crystal  symmetry  case  method  remark  result
α-quartz SiO2  P3221  Zr on Si's site next to interstitial Cu, charge +2, spin 1/2, about C1 symmetry, nucleus: Si with 4 O at 1.59 to 1.66 Å, 2.82 Å from the atom with the most spin  PBEsol on HSE06 geometries  -  site spin magnetisation (Voronoi-cell integration) 0.001 electrons
reaction Si2H6* + Cl* → SiH3SiH2* + HCl* on Si-terminated tetragonal WSi2(112) precovered with 8.0 Cl per nm²  -  cell cross-section 1.24 nm^2  harmonic transition-state theory on optB88-vdW//rev-vdW-DF2  the same calculation in rev-vdW-DF2 missed its lab check on clean surfaces' barriers; the surface itself rearranges; the layer rearranges into a lower form than its reference; the layer has a lower arrangement that the search missed; the barrier may be too high, as the path starts above the reactants' lowest state; the layer rearranges into a higher form than its reference, and a lower one may exist; may include a further rebuilding of the surface  log10 of the forward reaction rate per site in s⁻¹ at unit coverages and 200 °C -12.0; log10 of the forward reaction rate per site in s⁻¹ at unit coverages and 300 °C -7.9; log10 of the forward reaction rate per site in s⁻¹ at unit coverages and 400 °C -5.0
C-on-N substitution close to the Al2O3/GaN(0001) heterointerface  -  4.1 Å from the Al2O3/Ga-face GaN(0001) interface (interface 1), on the GaN side  TASK  one site in one model; the same calculation in HSE06 missed its lab check  E_t − E_v (0/-1), GaN 0.36 eV
gas-phase dissociation TaCl3(OiPr)2⁺ → TaCl3(OiPr)⁺ + OiPr  -  -  ωB97M-V//ωB97X-D3(BJ)  not checked against measurements  ΔE_diss(0 K) 1.44 eV
HZO  Pc, no. 7  W-on-Hf substitution adjacent to a Si-on-Hf substitution (W_Hf–Si_Hf), polar orthorhombic phase, Hf and Zr in alternate (001) planes, charge 0, spin 1, about C1 symmetry, nucleus: O with 1 W at 2.08 Å, 2 Zr at 2.15 to 2.23 Å and 1 Hf at 2.24 Å, 2.08 Å from the atom with the most spin  r²SCAN on HSE06 geometries  the sign means little, as η is near 1  ¹⁷O quadrupolar coupling constant C_Q 1.43 MHz
reaction RhCl3* + H* → RhCl2* + HCl* on Al/Rh-terminated RhAl(110) precovered with 11.9 H per nm²  -  cell cross-section 1.01 nm^2  harmonic transition-state theory on rev-vdW-DF2  this method missed its lab check on clean surfaces' barriers; it may split as it lands; the layer rearranges into a higher form than its reference, and a lower one may exist; may be too fast, as any rise to the separated fragments isn't counted  log10 of the forward reaction rate per site in s⁻¹ at unit coverages and 200 °C -4.2; log10 of the forward reaction rate per site in s⁻¹ at unit coverages and 300 °C -1.1; log10 of the forward reaction rate per site in s⁻¹ at unit coverages and 400 °C 1.1
2H-WS2 (P63/mmc) with Cl on 2.08% of the S sites (7.7×10²⁰ cm⁻³)  -  bulk layered crystal, periodic array of neutral dopants, at the undoped r2SCAN+rVV10 lattice, site symmetry 3m, no spin-orbit coupling  LAK on r²SCAN+rVV10 geometries  not checked against measurements; another form is close in energy, and other methods may prefer it; its carriers are neither clearly free nor bound  net magnetisation per impurity atom 0.77 μ_B; Cl magnetic moment 0.03 μ_B; spin moment on the atoms adjacent to Cl 0.57 μ_B
sphalerite-type cadmium telluride  -  H at an interstitial site adjacent to a Na-on-Cd substitution (H_i–Na_Cd), charge 0, C3v symmetry, atom: the defect's Na, with 6 Te, 3 Cd and 1 H as neighbours  DFT-r2SCAN  -  maximum eigenvalue of the atom's 3×3 on-site Hessian block (all other atoms frozen) 2.72 eV/Å²; on-site IFC (intermediate axis, other atoms fixed) 2.71 eV/Å²; on-site force constant along the softest direction (all other atoms fixed) 1.23 eV/Å²
reaction Ni(tmeda)Cl2(g) + 8/3 SiH3N(CH3)2(g) → NiSi2(s) + tmeda(g) + 2/3 SiHCl3(g) + 8/3 HN(CH3)2(g) + 7/3 H2(g)  -  tmeda: tetramethylethylenediamine  RPBE//rev-vdW-DF2  this method missed its lab check, putting depositions too far uphill  electronic energy change of the reaction, ΔE -1.90 eV; reaction free energy at 200 °C with each gas at 1 bar -3.72 eV; reaction free energy at 300 °C with each gas at 1 bar -4.09 eV; reaction free energy at 400 °C with each gas at 1 bar -4.46 eV
ZnSnO3 in the amorphous state  -  one H2O molecule, static geometry at the minimum-energy site of one simulation cell, centre 2.42 Å from the closest atom of the guest-free glass, closest contact H···O = 1.71 Å  r²SCAN+rVV10  a learned potential made the glass; for the intact gas, which may also react with the glass; the energy may include a settling of the glass; a lower site may be missing  net AIM charge on the molecule -0.02 e; max. bond length (molecule) 0.995 Å; largest atomic displacement u_max (glass atoms only) 0.49 Å; host strain energy 0.50 eV
a Ga vacancy near the interface of pseudomorphic Al0.25Ga0.75N on GaN(0001)  -  4.2 Å into the Al0.25Ga0.75N from interface 1, the Ga face, (0001), of GaN against Al0.25Ga0.75N, at a site bonded to 4 N  DFT-HSE06  one site in one model; the defect moves or rebonds away from this site; not converged with the cell's size; this method missed its lab check  U_eff (q = +3) 0.98 eV
(2×1)-reconstructed silicon (100) surface with one fluorine atom bonded to each dimer atom  -  one impact of a neutral 25 eV Xe atom, incident along the surface normal, aim point 0.1 Å from the topmost Si, trajectory 0.59 Å from F (1.5 Å above the top) and 0.10 Å from a top Si, T = 0 K, at peak force on the projectile  DFT-r2SCAN  not checked against measurements; one trajectory, not a mean  potential energy change ΔE_pot from the resting slab and far-off projectile 4.33 eV
titanium disilicide  Fddd, no. 70  Sb randomly substituted for Si, 4% of Si sites, equivalent to 2.9 per 100 total lattice sites  r²SCAN on PBEsol geometries  -  N(E_F) 0.33 states/(eV atom)
AlP (F-43m) with Si on 3.12% of the Al sites (7.6×10²⁰ cm⁻³)  -  periodic array of neutral dopants, at the undoped r2SCAN lattice, no spin-orbit coupling  DFT-r2SCAN  not checked against measurements  E_V(doped) − E_V(undoped) with the host cores aligned -0.032 eV; valence-band-edge spectral weight after doping 99 %; fraction of the valence band edge state on silicon 0.3 %; change in CBM energy due to doping, with the host atom cores as reference -0.058 eV; unfolded spectral weight of the conduction band minimum 98 %; atom-projected weight of Si at the conduction band edge E_C 3.9 %
monoclinic ZrO2  P21/c  Al on Zr's site next to Al on Zr's site, charge -1, spin 1/2, about C1 symmetry, nucleus: Zr with 7 O at 2.09 to 2.25 Å, 3.42 Å from the atom with the most spin  DFT-HSE06  this charge is never the stable one; the sign means little, as η is near 1  e²qQ/h (⁹¹Zr) 24.2 MHz; electric field gradient asymmetry parameter 0.99
Ir(cod)Cp adsorbed on Ir(211) precovered with 7.7 O per nm²  -  1.82 nm² cell, cod: 1,5-cyclooctadiene  optB88-vdW//rev-vdW-DF2  the same calculation in rev-vdW-DF2 missed its lab check on clean surfaces; it binds differently on the clean surface  adsorption energy difference from the bare surface (positive if weaker) 1.77 eV